DFT results

HfF4(100), ligand transfer F* + Ti(NMe2)4 → NMe2* + TiF(NMe2)3, which hands NMe2 to a top Hf atom (originally bonded to 6 F), 1.52 nm² cell; r²SCAN+rVV10; length of the new N-Hf bond in the product 1.98 Å